Calculated properties

We ran r2SCAN on ScMg2Ir2 (space group Cmmm, no. 65) and found that its atomic volume is 18 Å^3/atom.
We ran r²SCAN+rVV10 on Na2CdUTe4 (space group P2/m) and found that its modulus of the U atomic spin moment with SO coupling is 2.03 Bohr magnetons.
We ran r2SCAN on Nb3V2Mo3 (space group Immm, no. 71) and found that its L* value is 82, its redness (a*) is 0.00, its CIELAB yellow-blue coordinate b* is 4 and its CIELAB chroma C* is 4.
When RaCoF6 (space group P-1) is calculated with r²SCAN+U, the hole effective mass at 4° from the c axis is 4.2 m0 and the effective hole mass 13° away from the [110] direction is 34 m0.
We ran r2SCAN on ScPdGe (space group P-62m, no. 189) and found that its electronic density of states at the Fermi level N(EF) is 0.59 per eV per atom.
We ran r²SCAN+U+rVV10 on K4Mn3Cl10 (space group I4/mmm) and found that its calculated band-gap energy is 4.6 eV.
When CuZn4(TeO3)4Cl2 (space group P-1, no. 2) is calculated with r²SCAN+U, the formation enthalpy is -1.4 eV per atom.
We ran r²SCAN+U+rVV10 on RbPbCo2Br8 (space group R-3, no. 148) and found that its average QTAIM charge of Rb is 0.88 e, its average QTAIM charge of Pb is 1.26 e, its average QTAIM charge of Co is 1.09 e and its average QTAIM charge of Br is -0.54 e.
When CrRhIr2 (space group Ama2, no. 40) is calculated with r2SCAN, the modulus of the Cr atomic spin moment with SO coupling is 2.24 Bohr magnetons.
When Mg2NiCuGe2 (space group Ibam, no. 72) is calculated with r2SCAN, the ε′(633 nm) is -2.4 and the absorptive part ε2 of the complex permittivity for 633 nm light is 8.9.
We ran r2SCAN on Sr8Rh3Ag2 (space group Cmmm, no. 65) and found that its ε2 at 3 eV excluding the intraband (Drude) term is 3.7 and its ε2 at 5 eV excluding the intraband (Drude) term is 4.0.
When BaMnTeO6 (space group P312) is calculated with r²SCAN+U, the Ba 5p electron count per atom (filled states) is 5.9, the band center ε_5p − E_VBM of occupied Ba states is -9.84 eV, the Mn 3d electron count per atom (filled states) is 4.8, the band center ε_3d − E_VBM of occupied Mn states is -3.29 eV, the Te 5s electron count per atom (filled states) is 0.7 and the band center ε_5s − E_VBM of occupied Te states is -8.74 eV.
When CaCoGe2 (space group Cmcm, no. 63) is calculated with r2SCAN, the ωp is 4.01 eV, the rms band velocity at the Fermi level is 4.66 ×10⁵ m/s, the ρ0 × λ is 15.2 ×10⁻¹⁶ Ω m², the minimum plasma frequency is 3.09 eV, the largest intraband plasma frequency is 4.76 eV and the ρλ product along the best axis is 11.6 ×10⁻¹⁶ Ω m².
When Ti4AsTe5 (space group C2/m, no. 12) is calculated with r2SCAN, the electronic density of states at the Fermi level N(EF) is 0.45 per eV per atom.
When TiMn2Ga4 (space group I4/mmm, no. 139) is calculated with r2SCAN, the on-site magnetic moment m_Ti is -0.57 Bohr magnetons, the on-site magnetic moment m_Mn is 3.06 Bohr magnetons and the on-site magnetic moment m_Ga is -0.06 Bohr magnetons.
When Ra2PbSe3 (space group Immm, no. 71) is calculated with r²SCAN+rVV10, the energy spacing of the two uppermost valence bands is 0.10 eV.
We ran HSE06 on CoAu2F8 (space group P21/c, no. 14) and found that its magnitude of the largest Co magnetic moment within atomic spheres is 2.64 Bohr magnetons.
When Lu5Ir2 (space group C2/c) is calculated with r2SCAN, the lutetium 5d density of states at the Fermi energy per eV per lutetium atom is 0.80, the lutetium 4f density of states at the Fermi energy per eV per lutetium atom is 0.003 and the iridium 5d density of states at the Fermi energy per eV per iridium atom is 0.16.
When MgAu2In (space group Pm, no. 6) is calculated with r2SCAN, the hyperbolic bandwidth is 0.00 eV and the interband ε2 averaged over 800–2500 nm is 41.
When KNaGa2H8 (space group R-3m) is calculated with r2SCAN, the energy spacing of the two uppermost valence bands is 0.20 eV.
We ran r2SCAN on LaYPd5Si2 (space group P4/mmm, no. 123) and found that its atomic volume is 18 Å^3/atom.
We ran r2SCAN on Nb4GeC2Sb (space group P-6m2) and found that its minimum Nb–C interatomic distance is 2.21 angstrom, its minimum Nb–Ge interatomic distance is 2.72 angstrom and its minimum Nb–Sb interatomic distance is 2.90 angstrom.
When ScV2 (space group I4/mmm, no. 139) is calculated with r2SCAN, the scandium 3d density of states at the Fermi energy per eV per scandium atom is 0.79 and the vanadium 3d density of states at the Fermi energy per eV per vanadium atom is 1.13.
When Ni2CuSn (space group Fm-3m, no. 225) is calculated with r2SCAN, the ε2 at 3 eV excluding the intraband (Drude) term is 9.5 and the ε2 at 5 eV excluding the intraband (Drude) term is 7.4.